First-principles data

Calculations on an In atom (with a share of the trapped electrons; neighbours O at 2.12, 2.12, 2.17 and 2.31 Å; nearest metal Ga at 2.56 Å; 1.72 Å from the defect) at an O vacancy (charge 0; the missing O was bonded to 1 In, 2 Ga and 1 Zn; nearest metals Ga at 1.6 Å, In at 1.7 Å, Ga at 2.1 Å, Zn at 2.5 Å and Zn at 3.6 Å) in amorphous In-Ga-Zn oxide (In:Ga:Zn = 1:2:1) with LAK ΔSCF on r2SCAN geometries (remark: not checked against measurements; a learned potential made the glass) yield an In 3d BE shift vs. mean In BE of the defect-free film of -0.77 eV.

Calculations on an In atom (neighbours O at 2.08, 2.10, 2.12, 2.18 and 2.19 Å; nearest metal Zn at 3.04 Å) in amorphous multicomponent oxide with In, Ga and Zn cations in a mole ratio of 3:1:2 (defect-free, quenched sample 6) with LAK ΔSCF on r2SCAN geometries (remark: not checked against measurements; a learned potential made the glass) yield an In 3d BE shift vs. mean In BE of the defect-free film of -0.17 eV.